Q: What does r²SCAN give for orthorhombic Mg2Cd2SSe2Te (space group No. 38)?
A: The transverse elastic wave velocity in the polycrystal is 1.925 km/s and the elastic Debye temperature θ_D is 211.6 K.

Task: estimate the LDA result for tetragonal BaMnAs (space group No. 129).
Answer: magnetic moment per atom 0.61 Bohr magnetons per atom